DFT results

| Crystal | Case | Theory | Remark | Quadrupole coupling C_Q of ⁶⁷Zn [MHz] | Field-gradient asymmetry η |
|---|---|---|---|---|---|
| amorphous Ga-Zn oxide (Ga:Zn = 1:2) | Zn atom (bonded to 4 O; 3.48 Å from the defect) at an O vacancy (charge 0; the missing O was bonded to 1 Ga and 2 Zn; nearest metals Ga at 1.5 Å, Zn at 1.5 Å, Zn at 2.1 Å, Ga at 3.2 Å and Zn at 3.4 Å) | r2SCAN | such values missed their lab check; a learned potential made the glass | 13.5 | 0.61 |
| amorphous InZnO_x (In/Zn = 1/5) | Zn atom (bonded to 4 O at 1.96 to 2.16 Å), defect-free quenched configuration #6 | r2SCAN | such values missed their lab check; a learned potential made the glass | -23.8 | 0.86 |